Eu-Ni-Sn compound EuNiSn3 in I4mm, (001) plane strained biaxially by +1.6% | PBEsol | lattice constant a: 4.745 Å | c: 10.46 Å | mass density: 7.991 g/cm³ | average nearest-neighbor distance ⟨dNN⟩: 2.668 Å | shortest Sn–X distance (X in the first shell): 2.439 Å | largest Sn–ligand distance in the first coordination shell: 2.525 Å
Mg-Y-Sn compound Mg2Y3Sn in P-3m1, (0001) plane strained biaxially by +2.4% | r2SCAN | volume: 27.8 Å³ per atom